## Ru(0001) with adsorbed CCHCHCCCH2CH2CO
rev-vdW-DF2 results
closest C(ads)–Ru(surf) contact: 2.00 Å
closest O(ads)–Ru(surf) contact: 2.14 Å
longest intra-adsorbate C-C bond length: 1.53 Å
intra-adsorbate C–O bond length: 1.27 Å